| Formula | Space group | Method | Formation energy [eV per atom] |
|---|---|---|---|
| AlZnSbS | R3m, #160 | r2SCAN+rVV10 | -0.53 |
| V8O | I4/mmm, #139 | r2SCAN meta-GGA | -0.54 |
| CuIrHf | Pnma, #62 | r2SCAN meta-GGA | -0.57 |
| Nb3Cl7 | Cmce, #64 | r2SCAN+rVV10 | -1.60 |